{"formula": "perovskite phase of SrHfO₃", "case": "(110) film at -2% biaxial strain, space group Pnma, pseudocubic axes a ≤ b, single domain at 0 K and fixed strain", "xc": "r2SCAN+rVV10 with PBEsol's Born charges and ε∞", "remark": "not checked against measurements", "directionally averaged static relative permittivity εr": 23.8, "through-thickness static relative permittivity": 28.0, "static dielectric constant along a": 25.1, "static εr along b": 25.1, "static k value in the c direction": 21.3}
{"formula": "Pca21 La:ZrO₂ (6.25% La on the cation sublattice, 1.56% compensating V_O on the O sublattice, dopants filling adjacent (001) cation planes in sequence)", "case": "stress-free, Zr30La2O63 cell", "xc": "DFT (r2SCAN)", "direction-averaged clamped-strain static permittivity": 27.4, "low-frequency dielectric constant along [100], the long axis, at constant strain": 23.5, "ε22^S (static)": 28.6, "static dielectric constant along the polar c axis at fixed strain": 30.2}
{"formula": "polar o-HfO₂ with 3.12% of the cations replaced by Sr and 1.56% of the O sites left vacant as compensation", "case": "stress-free, one quasi-random Hf31SrO63 cell", "xc": "DFT (LDA)", "direction-averaged clamped-strain static permittivity": 21.2, "low-frequency dielectric constant along [100], the long axis, at constant strain": 19.1, "ε22^S (static)": 22.8, "static dielectric constant along the polar c axis at fixed strain": 21.6}
{"formula": "P42/nmc Hf₀.₅Zr₀.₅O₂ containing 6.25 cation% Sc, compensating O vacancies on 1.56% and further uncompensated O vacancies on 3.12% of the O sites", "case": "stress-free, one quasi-random Hf15Zr15Sc2O61 cell", "xc": "DFT (LDA)", "remark": "the same calculation in r2SCAN+rVV10 missed its lab check", "direction-averaged clamped-strain static permittivity": 43.6, "lowest principal static dielectric constant at constant strain": 21.0, "intermediate principal static κ at fixed strain": 48.4, "largest principal static dielectric constant at fixed strain": 61.3}
{"formula": "Zr-doped rutile TiO₂ (1 Zr replacing Ti in 8 formula units)", "case": "(110) film clamped to the lattice of RuO2, space group P1, the ideal rutile cell's axes a ≤ b, single domain at 0 K and fixed strain", "xc": "DFT-PBEsol", "remark": "the same calculation in r2SCAN+rVV10 missed its lab check; a very soft mode makes the permittivity uncertain normal to the film; functionals give different space groups; for one orientation of the dopants; the cell is polar, so this may be a frozen ferroelectric's response; undoped rutile TiO2 comes out much too soft", "directionally averaged static relative permittivity εr": 530, "through-thickness static relative permittivity": 277, "static dielectric constant along a": 187, "static εr along b": 307, "static k value in the c direction": 1110}
{"formula": "monoclinic Sr:HfO₂ (space group P21/c) with 6.25% Sr on the cation sublattice, 3.12% compensating vacancies on the O sublattice and sequential dopant filling of adjacent cation layers perpendicular to the polar phase's c axis", "case": "stress-free, Hf30Sr2O62 cell", "xc": "DFT (LDA)", "direction-averaged clamped-strain static permittivity": 17.2, "lowest principal static dielectric constant at constant strain": 14.7, "intermediate principal static κ at fixed strain": 17.6, "largest principal static dielectric constant at fixed strain": 19.2}
{"formula": "polar orthorhombic (Pca21) ZrO2 with Ca on 3.12% of the cation sites and compensating vacancies on 1.56% of the O sites", "case": "(001) film at +1% biaxial strain, one quasi-random Zr31CaO63 cell", "xc": "r2SCAN+rVV10", "remark": "not checked against measurements", "direction-averaged clamped-strain static permittivity": 26.1, "κ along the surface normal of the film (static, fixed strain)": 28.4, "mean optical dielectric constant": 4.98, "low-frequency dielectric constant along [100], the long axis, at constant strain": 22.0, "ε22^S (static)": 28.0, "static dielectric constant along the polar c axis at fixed strain": 28.4}
{"formula": "polar o-Hf₀.₅Zr₀.₅O₂ with 6.25% of the cations replaced by Sb and 1.56% of the O sites left vacant as compensation", "case": "stress-free, one quasi-random Hf15Zr15Sb2O63 cell", "xc": "DFT (r2SCAN)", "direction-averaged clamped-strain static permittivity": 24.9, "low-frequency dielectric constant along [100], the long axis, at constant strain": 22.4, "ε22^S (static)": 26.4, "static dielectric constant along the polar c axis at fixed strain": 25.8}
{"formula": "La-doped, O-deficient Pca2_1 ZrO₂ with La on 6.25% of cation sites and O vacancies on 1.56% (charge-compensating) plus 1.56% (uncompensated) of the O sites", "case": "stress-free, one quasi-random Zr30La2O62 cell", "xc": "r2SCAN+rVV10", "remark": "not checked against measurements; the gap is narrow, which makes responses unsure", "direction-averaged clamped-strain static permittivity": 26.8, "mean optical dielectric constant": 5.56, "low-frequency dielectric constant along [100], the long axis, at constant strain": 22.4, "ε22^S (static)": 28.0, "static dielectric constant along the polar c axis at fixed strain": 30.1}
{"formula": "gallium and vanadium co-doped tetragonal-phase ZrO₂ (P42/nmc), at 6.25% and 6.25% of cation sites, respectively", "case": "stress-free, one quasi-random Zr28Ga2V2O64 cell", "xc": "DFT-PBEsol", "remark": "the same calculation in r2SCAN+rVV10 missed its lab check; the tetragonal cell is distorted, and is tetragonal only on average", "direction-averaged clamped-strain static permittivity": 35.9, "lowest principal static dielectric constant at constant strain": 21.1, "intermediate principal static κ at fixed strain": 39.5, "largest principal static dielectric constant at fixed strain": 47.0}
{"formula": "perovskite SrTiO3 with 1 Si for Ti in 8 formula units", "case": "stress-free, space group R-3, pseudocubic axes a ≤ b ≤ c, single domain at 0 K and fixed strain", "xc": "DFT (LDA)", "remark": "the same calculation in r2SCAN+rVV10 missed its lab check; functionals disagree over twofold along one direction; omits the quantum motion that keeps real SrTiO3 non-polar", "directionally averaged static relative permittivity εr": 201, "static dielectric constant along a": 201, "static εr along b": 201, "static k value in the c direction": 201}
{"formula": "gallium and tantalum co-doped tetragonal-phase ZrO₂ (P42/nmc), at 6.25% and 6.25% of cation sites, respectively", "case": "stress-free, one quasi-random Zr28Ga2Ta2O64 cell", "xc": "DFT (r2SCAN)", "remark": "the same calculation in r2SCAN+rVV10 missed its lab check; the tetragonal cell is distorted, and is tetragonal only on average; the cell is held, and may deform if free", "direction-averaged clamped-strain static permittivity": 52.5, "lowest principal static dielectric constant at constant strain": 17.9, "intermediate principal static κ at fixed strain": 56.0, "largest principal static dielectric constant at fixed strain": 83.7}
{"formula": "tetragonal (P42/nmc) ZrO2 with Er on 6.25% of the cation sites and compensating vacancies on 1.56% of the O sites", "case": "clamped to the polar phase's (111) plane at 0% biaxial strain, in its own lowest orientation, one quasi-random Zr30Er2O63 cell", "xc": "DFT (r2SCAN)", "remark": "the same calculation in r2SCAN+rVV10 missed its lab check", "direction-averaged clamped-strain static permittivity": 44.8, "zero-frequency out-of-plane permittivity, strain-clamped, with the fourfold axis roughly 55° from the film normal": 43.4, "lowest principal static dielectric constant at constant strain": 20.3, "intermediate principal static κ at fixed strain": 56.6, "largest principal static dielectric constant at fixed strain": 57.6}
{"formula": "tetragonal (P42/nmc) ZrO2 with Ni on 6.25% of the cation sites and compensating vacancies on 3.12% of the O sites", "case": "stress-free, one quasi-random Zr30Ni2O62 cell", "xc": "hybrid DFT (HSE06)", "remark": "the same calculation in r2SCAN+rVV10 missed its lab check; the tetragonal cell is distorted, and is tetragonal only on average", "direction-averaged clamped-strain static permittivity": 33.4, "lowest principal static dielectric constant at constant strain": 20.1, "intermediate principal static κ at fixed strain": 34.9, "largest principal static dielectric constant at fixed strain": 45.1}
{"formula": "TiO₂:Al,H (rutile, 1 Al_Ti + 1 H_i in 8 f.u.)", "case": "lowest arrangement found, (110) film clamped to the lattice of IrO2, space group P1, the ideal rutile cell's axes a ≤ b, single domain at 0 K and fixed strain", "xc": "r2SCAN+rVV10 with PBEsol's Born charges and ε∞", "remark": "this method missed its lab check; the cell is polar, so this may be a frozen ferroelectric's response; undoped rutile TiO2 comes out much too soft", "directionally averaged static relative permittivity εr": 71.6, "through-thickness static relative permittivity": 90.6, "static dielectric constant along a": 68.0, "static εr along b": 77.1, "static k value in the c direction": 69.6}
{"formula": "polar o-ZrO₂ with 12.5% of the cations replaced by Dy and 3.12% of the O sites left vacant as compensation", "case": "stress-free, one quasi-random Zr28Dy4O62 cell", "xc": "r2SCAN+rVV10", "remark": "a more distorted form of the stress-free polar phase is lower", "direction-averaged clamped-strain static permittivity": 25.9, "low-frequency dielectric constant along [100], the long axis, at constant strain": 20.7, "ε22^S (static)": 25.5, "static dielectric constant along the polar c axis at fixed strain": 31.5}
{"formula": "Sn:HfO₂, monoclinic P21/c, with Sn on 3.12% of cation sites and uncompensated V_O on 3.12% of O sites", "case": "stress-free, one quasi-random Hf31SnO62 cell", "xc": "DFT-PBEsol", "remark": "not checked against measurements", "direction-averaged clamped-strain static permittivity": 18.6, "mean optical dielectric constant": 5.20, "lowest principal static dielectric constant at constant strain": 15.5, "intermediate principal static κ at fixed strain": 19.4, "largest principal static dielectric constant at fixed strain": 20.8}
{"formula": "Zn-doped, O-deficient tetragonal ZrO₂ (P42/nmc) with Zn on 3.12% of cation sites and compensating vacancies on 1.56% of O sites", "case": "clamped to the polar phase's (001) plane at 0% biaxial strain, in its own lowest orientation, one quasi-random Zr31ZnO63 cell", "xc": "DFT (r2SCAN)", "remark": "the same calculation in r2SCAN+rVV10 missed its lab check", "direction-averaged clamped-strain static permittivity": 55.9, "static relative permittivity perpendicular to the film plane, strain held fixed, 4-fold axis lying in the plane": 75.8, "lowest principal static dielectric constant at constant strain": 18.6, "intermediate principal static κ at fixed strain": 70.8, "largest principal static dielectric constant at fixed strain": 78.5}
{"formula": "monoclinic (P21/c) HfO2", "case": "clamped to the polar phase's (001) plane at +1% biaxial strain, in its own lowest orientation", "xc": "DFT (LDA)", "remark": "not checked against measurements", "direction-averaged clamped-strain static permittivity": 18.0, "out-of-plane static dielectric constant (constant strain, long axis parallel to the film normal, twofold axis perpendicular to it)": 14.7, "mean optical dielectric constant": 5.00, "lowest principal static dielectric constant at constant strain": 14.5, "intermediate principal static κ at fixed strain": 19.2, "largest principal static dielectric constant at fixed strain": 20.4}
{"formula": "polar o-HfO₂ with 3.12% of the cations replaced by Mg and 1.56% of the O sites left vacant as compensation", "case": "(111) film at +2% biaxial strain, one quasi-random Hf31MgO63 cell", "xc": "DFT (r2SCAN)", "remark": "not checked against measurements", "direction-averaged clamped-strain static permittivity": 24.1, "κ along the surface normal of the film (static, fixed strain)": 22.2, "mean optical dielectric constant": 4.62, "low-frequency dielectric constant along [100], the long axis, at constant strain": 20.0, "ε22^S (static)": 26.3, "static dielectric constant along the polar c axis at fixed strain": 26.0}
{"formula": "Sr-doped, O-deficient tetragonal Hf₀.₅Zr₀.₅O₂ (P42/nmc) with Sr on 3.12% of cation sites and compensating vacancies on 1.56% of O sites", "case": "clamped to the polar phase's (111) plane at +3% biaxial strain, in its own lowest orientation, one quasi-random Zr16Hf15SrO63 cell", "xc": "DFT (r2SCAN)", "remark": "the same calculation in r2SCAN+rVV10 missed its lab check; the tetragonal cell is distorted, and is tetragonal only on average", "direction-averaged clamped-strain static permittivity": 26.2, "zero-frequency out-of-plane permittivity, strain-clamped, with the fourfold axis roughly 55° from the film normal": 26.5, "lowest principal static dielectric constant at constant strain": 18.5, "intermediate principal static κ at fixed strain": 28.0, "largest principal static dielectric constant at fixed strain": 32.1}
{"formula": "rutile TiO2 with 1 Hf for Ti in 8 formula units", "case": "(110) film at +2% biaxial strain, space group C2/m, the ideal rutile cell's axes a ≤ b, single domain at 0 K and fixed strain", "xc": "r2SCAN+rVV10 with PBEsol's Born charges and ε∞", "remark": "this method missed its lab check; functionals disagree on whether it's polar; for one orientation of the dopants; its symmetry isn't settled; undoped rutile TiO2 comes out much too soft", "directionally averaged static relative permittivity εr": 1680, "through-thickness static relative permittivity": 108, "static dielectric constant along a": 354, "static εr along b": 354, "static k value in the c direction": 4330}
{"formula": "monoclinic P21/c ZrO₂ co-doped with Sc (12.5%) and Ta (12.5%) on the cation sublattice", "case": "stress-free, one quasi-random Zr24Sc4Ta4O64 cell", "xc": "hybrid DFT (HSE06)", "direction-averaged clamped-strain static permittivity": 19.7, "lowest principal static dielectric constant at constant strain": 16.4, "intermediate principal static κ at fixed strain": 20.4, "largest principal static dielectric constant at fixed strain": 22.4}
{"formula": "Tm-doped, O-deficient tetragonal HfO₂ (P42/nmc) with Tm on 12.5% of cation sites and compensating vacancies on 3.12% of O sites", "case": "stress-free, one quasi-random Hf28Tm4O62 cell", "xc": "hybrid DFT (HSE06)", "remark": "the same calculation in r2SCAN+rVV10 missed its lab check; the tetragonal cell is distorted, and is tetragonal only on average; the cell is held, and may deform if free; nearer to cubic than to tetragonal", "direction-averaged clamped-strain static permittivity": 26.6, "lowest principal static dielectric constant at constant strain": 24.0, "intermediate principal static κ at fixed strain": 26.4, "largest principal static dielectric constant at fixed strain": 29.3}
{"formula": "Ce-substituted Pca2₁ HfO₂, 6.25% of cation sites", "case": "(001) film at +1% biaxial strain, one quasi-random Hf30Ce2O64 cell", "xc": "DFT-PBEsol", "remark": "not checked against measurements", "direction-averaged clamped-strain static permittivity": 24.7, "κ along the surface normal of the film (static, fixed strain)": 24.7, "mean optical dielectric constant": 5.32, "low-frequency dielectric constant along [100], the long axis, at constant strain": 21.8, "ε22^S (static)": 27.6, "static dielectric constant along the polar c axis at fixed strain": 24.7}
{"formula": "TiO₂ (anatase, 8 f.u.) with Ti partially replaced by 1 Sc and 1 Sb", "case": "lowest arrangement found, stress-free, space group Cm, the ideal anatase cell's axes a ≤ b, single domain at 0 K and fixed strain", "xc": "r2SCAN+rVV10 with PBEsol's Born charges and ε∞", "remark": "this method missed its lab check; a very soft mode makes the permittivity uncertain along one axis; functionals disagree over twofold along one direction; the cell is polar, so this may be a frozen ferroelectric's response", "directionally averaged static relative permittivity εr": 74.2, "static dielectric constant along a": 137, "static εr along b": 64.0, "static k value in the c direction": 21.3}
{"formula": "Sr₄Ti₃O₁₀ in the Ruddlesden-Popper structure with aluminum and niobium dopants on titanium sites (1 Al and 1 Nb in 2 formula units)", "case": "lowest arrangement found, stress-free, space group Cmmm, the ideal Ruddlesden-Popper cell's axes a ≤ b, single domain at 0 K and fixed strain", "xc": "r2SCAN+rVV10 with PBEsol's Born charges and ε∞", "remark": "this method missed its lab check", "directionally averaged static relative permittivity εr": 62.5, "static dielectric constant along a": 80.6, "static εr along b": 80.6, "static k value in the c direction": 26.3}
{"formula": "polar o-Hf₀.₅Zr₀.₅O₂ with 6.25% of the cations replaced by La and 1.56% of the O sites left vacant as compensation", "case": "(111) film at +2% biaxial strain, one quasi-random Hf15Zr15La2O63 cell", "xc": "DFT (LDA)", "remark": "not checked against measurements", "direction-averaged clamped-strain static permittivity": 27.1, "κ along the surface normal of the film (static, fixed strain)": 26.2, "mean optical dielectric constant": 5.28, "low-frequency dielectric constant along [100], the long axis, at constant strain": 22.5, "ε22^S (static)": 28.0, "static dielectric constant along the polar c axis at fixed strain": 30.8}
{"formula": "Y-doped m-HfO₂ (P21/c), 6.25 cat% Y, with 1.56% compensating O vacancies", "case": "clamped to the polar phase's (111) plane at +3% biaxial strain, in its own lowest orientation, one quasi-random Hf30Y2O63 cell", "xc": "DFT (LDA)", "remark": "not checked against measurements", "direction-averaged clamped-strain static permittivity": 18.5, "static κ normal to the film at fixed strain, with the long axis about 55° and the 2-fold axis about 55° off the film normal and the normal in the obtuse angle": 18.4, "mean optical dielectric constant": 5.04, "lowest principal static dielectric constant at constant strain": 15.3, "intermediate principal static κ at fixed strain": 19.2, "largest principal static dielectric constant at fixed strain": 20.9}
{"formula": "strontium and tantalum co-doped tetragonal-phase ZrO₂ (P42/nmc), at 3.12% and 6.25% of cation sites, respectively", "case": "stress-free, one quasi-random Zr29Ta2SrO64 cell", "xc": "DFT (LDA)", "remark": "the same calculation in r2SCAN+rVV10 missed its lab check", "direction-averaged clamped-strain static permittivity": 41.7, "lowest principal static dielectric constant at constant strain": 23.9, "intermediate principal static κ at fixed strain": 47.4, "largest principal static dielectric constant at fixed strain": 53.8}
{"formula": "monoclinic (P21/c) HfO2 with Al on 6.25% of the cation sites and Ta on 6.25% of the cation sites", "case": "clamped to the polar phase's (001) plane at -2% biaxial strain, in its own lowest orientation, one quasi-random Hf28Al2Ta2O64 cell", "xc": "DFT-PBEsol", "remark": "not checked against measurements", "direction-averaged clamped-strain static permittivity": 18.2, "out-of-plane static dielectric constant (constant strain, long axis parallel to the film normal, twofold axis perpendicular to it)": 15.5, "mean optical dielectric constant": 5.00, "lowest principal static dielectric constant at constant strain": 15.1, "intermediate principal static κ at fixed strain": 19.5, "largest principal static dielectric constant at fixed strain": 19.9}
{"formula": "monoclinic (P21/c) HfO2 with Ba on 3.12% of the cation sites and compensating vacancies on 1.56% of the O sites", "case": "clamped to the polar phase's (001) plane at -1% biaxial strain, in its own lowest orientation, one quasi-random Hf31BaO63 cell", "xc": "DFT (r2SCAN)", "remark": "not checked against measurements", "direction-averaged clamped-strain static permittivity": 17.5, "out-of-plane static dielectric constant (constant strain, long axis parallel to the film normal, twofold axis perpendicular to it)": 15.3, "mean optical dielectric constant": 4.57, "lowest principal static dielectric constant at constant strain": 14.7, "intermediate principal static κ at fixed strain": 18.9, "largest principal static dielectric constant at fixed strain": 19.0}